First-principles data

MgIn2Se4 [I-42m] was studied in GW (G₀W₀@HSE06), where its calculated band gap equals 2.42 eV.
GaRh₂B₂ [#139] was studied in DFT (LDA), where its calculated band gap equals 0.00 eV.
Within hybrid DFT (HSE06), NbMo4Pt2Cu [P-4m2] is found to have a calculated band gap of 0.00 eV.
Ti₂MgB₆ [#191] was studied in PBEsol+DMFT, where its calculated band gap equals 0.00 eV.
Ta₂Hf [#189] was studied in DFT (LDA), where its calculated band gap equals 0.00 eV.
Al₅PAsSb₃ [#160] was studied in r2SCAN+D4, where its calculated band gap equals 0.78 eV.
Within GW (G₀W₀@PBEsol), NaCl-type NaBr (at p = 3 GPa) is found to have a calculated band gap of 7.03 eV. When NaBr (Fm-3m) at ambient pressure is measured, the band gap is 7.4 eV.
RbScTe2 [P63/mmc] was studied in rSCAN, where its calculated band gap equals 1.19 eV.
SnCuF₆ [#2] (uniaxial strain ∥ [010]: -4.5%) was studied in DFT (r2SCAN), where its calculated band gap equals 1.05 eV.
InPtZrLi [#216] was studied in HLE16, where its calculated band gap equals 0.71 eV.
Within RS-DDH, RbAg3Te2 [P-3m1] (+1.6% biaxial strain in the (0001) plane) is found to have a calculated band gap of 2.85 eV.
Be₂Cd₂S₃Se [#38] (at p = 7.5 GPa) was studied in CAM-B3LYP, where its calculated band gap equals 5.52 eV.